First-principles data

NaRbZnS2 (space group P3m1) was studied in DFT-PBEsol (remark: doubtful), where its hole mass (harmonic mean over directions) equals 1.400 m_e.